rhombohedral Cs3RhF6 in R-3, Rb_Cs (site 1 of 2), 1-in-9 replacement by BLYP → substitution energy -0.05 eV